formula, symmetry, case, theory, remark, result
ordered Sb2S1.5Se1.5, -, free-standing 2D crystal, r²SCAN, doubtful, electron affinity 4.48 eV
NbAl2, Fm-3m, -, revPBE, -, density of states within about 0.2 eV of the Fermi level 1.120 states/eV per atom